Computed values

Q: What does G0W0@r²SCAN + r²SCAN+rVV10 relaxation energies give for interstitial B in Ge₄SeS₃ (P-1) (ordered alloy) (remark: a lower state may be missing; not converged with the cell's size; not checked against measurements)?
A: The ε(-3/-2) − E_v is 1.28 eV.

Q: What does DFT-r2SCAN give for the complex formed by As-site Si and interstitial H in cubic boron monoarsenide (F-43m) (ground-state structure at each charge state q) (remark: the pair may not be bound; one charge would lose its carrier to a band; not checked against measurements)?
A: The ε(-2/0) − E_v is 1.51 eV, the rate of change with pressure of E_T − E_V for the (0/-2) level is 0 meV/GPa and the shift per unit pressure of the (0/-2) trap depth measured from the conduction band edge, E_C − E_T is -7 meV/GPa.

Q: What does DD-RSH-CAM give for Al-site Fe in YAG (yttrium aluminium garnet) (Wyckoff position 24d, coordinated by 4 O at an average distance of 1.77 Å) (remark: less sure for a partly filled d or f shell; the host's gap may be too wide; this method missed its lab check)?
A: The ε(0/+1) − E_v is 1.38 eV, the E_c − ε(0/+1) is 6.70 eV, the ε(-1/0) − E_v is 5.64 eV and the E_c − ε(-1/0) is 2.44 eV.

Q: What does HISS give for Ni on Y's site in cubic Y2O3 (Ia-3) (on the Y site with 6 O neighbours at a mean 2.28 Å, net spin 1 μB at charge +2 and 0 μB at charge +1, in a metastable form at charge +2) (remark: the same atoms are lower as another defect; the host itself traps this carrier about as well; this method missed its lab check)?
A: The ε(+1/+2) − E_v is 0.71 eV and the E_c − ε(+1/+2) is 5.72 eV.

Q: What does DFT-HSE06 give for interstitial Al in hafnium zirconate (HfZrO₄) (P-1) (ordered alloy) (remark: a lower state may be missing; a charge may not be stable; the host's gap may be too narrow; this method missed its lab check)?
A: The ε(0/+1) − E_v is 5.09 eV, the E_c − ε(0/+1) is 0.36 eV, the ε(-1/0) − E_v is 5.19 eV and the E_c − ε(-1/0) is 0.26 eV.

Q: What does HISS give for Os on Sn's site in rutile SnO2 (P42/mnm) (net spin 1 μB at charge +3 and 0 μB at charge +2) (remark: this method missed its lab check)?
A: The ε(+2/+3) − E_v is 0.39 eV and the E_c − ε(+2/+3) is 3.66 eV.

Task: estimate the G0W0@r²SCAN + r²SCAN relaxation energies result for interstitial Ti in tetragonal germanium(IV) oxide (remark: a lower state may be missing; less sure for a partly filled d or f shell; an unsure finite-size correction; the host's gap may be too narrow; not converged with the cell's size; not checked against measurements).
Answer: ε(+2/+4) − E_v 2.57 eV

Task: estimate the r²SCAN with HSE06 band edges result for interstitial W in Si2CN4 (Aea2) (remark: a lower state may be missing; spin-orbit coupling matters here, and is left out; less sure for a partly filled d or f shell; an unsure finite-size correction; the carriers may be the host's own; a charge may not be stable; the host's gap may be too narrow).
Answer: ε(+2/+3) − E_v 0.36 eV, E_c − ε(+2/+3) 5.41 eV, ε(-3/-1) − E_v 5.03 eV and E_c − ε(-3/-1) 0.74 eV

Q: What does rev-vdW-DF2 give for a free-standing 1T-SnS₂ monolayer with one Sn atom replaced by vanadium (remark: such values missed their lab check)?
A: The ε(+1/+2) − E_v is -0.58 eV, the E_c − ε(+1/+2) is 2.07 eV, the charge-state transition energy E(+2/+1) on the absolute vacuum scale is -7.53 eV, the ε(0/+1) − E_v is 0.47 eV, the E_c − ε(0/+1) is 1.02 eV and the charge-state transition energy E(+1/0) on the absolute vacuum scale is -6.48 eV.

Task: estimate the DFT-HSE06 result for N on O's site next to O on N's site in Si2N2O (Cmc21) (in its lowest form at each charge) (remark: its two charges lie on unlike sites or axes; not checked against measurements).
Answer: ε(0/+1) − E_v 1.10 eV, rate of change with pressure of E_T − E_V for the (+1/0) level 6 meV/GPa and shift per unit pressure of the (+1/0) trap depth measured from the conduction band edge, E_C − E_T 52 meV/GPa

Q: What does r²SCAN with HSE06 band edges give for Al-site Au in ScAl₇N₈ (Cm) (ordered alloy, Wyckoff position 2a, coordinated by 4 N at an average distance of 1.91 Å) (remark: spin-orbit coupling matters here, and is left out; less sure for a partly filled d or f shell; the carriers may be the host's own; a charge may not be stable; the host's gap may be too narrow)?
A: The ε(+1/+2) − E_v is 0.52 eV and the E_c − ε(+1/+2) is 4.82 eV.

Task: estimate the rev-vdW-DF2 result for Ta substitutional at the S site of freestanding single-layer 2H-MoS₂ (remark: such values missed their lab check).
Answer: ε(0/+1) − E_v 1.01 eV, E_c − ε(0/+1) 0.72 eV, charge-state transition energy E(+1/0) on the absolute vacuum scale -5.15 eV, ε(-1/0) − E_v 1.79 eV, E_c − ε(-1/0) -0.06 eV and charge-state transition energy E(0/-1) on the absolute vacuum scale -4.37 eV

Task: estimate the DFT-r2SCAN result for an Nb atom inserted into amorphous Si₃N₄ (ensemble mean over amorphous models, lowest-energy site in each) (remark: not checked against measurements; a learned potential made the glass; the guest binds to a flaw of the glass in some cells).
Answer: ε(+2/+3) − E_v 0.33 eV, ε(+1/+2) − E_v 1.18 eV and ε(0/+1) − E_v 1.76 eV

Task: estimate the DD-r²SCAN result for the complex formed by Hf-site In and Hf-site Lu in monoclinic hafnium(IV) oxide (spin-polarized, total moment 0 μB at charge state 0 and 1 μB at charge state -1) (remark: one charge is never the lowest (negative U)).
Answer: ε(-1/0) − E_v 1.85 eV and E_c − ε(-1/0) 4.73 eV

Task: estimate the DD-RSH-CAM result for Mg-site Ir in Mg₃CdTe₄ (P-43m) (ordered alloy) (remark: spin-orbit coupling matters here, and is left out; less sure for a partly filled d or f shell).
Answer: ε(+1/+2) − E_v 0.31 eV, E_c − ε(+1/+2) 3.05 eV, ε(0/+1) − E_v 0.76 eV, E_c − ε(0/+1) 2.60 eV, ε(-1/0) − E_v 2.35 eV and E_c − ε(-1/0) 1.00 eV

Q: What does HSE06 (relaxed in HSE06) give for O interstitial in amorphous In-Ga-Zn-O (In:Ga:Zn = 2:1:2) (site whose relaxed q = 0 state is a peroxy group, bonds in Å: first O to Ga 1.88 and In 2.24, second O to In 2.19 and 2.24) (remark: a learned potential made the glass; not checked against measurements, and a related check on crystals missed; one site in one model; includes a lasting rearrangement of the glass)?
A: The ε(-2/0) − E_v is 1.45 eV.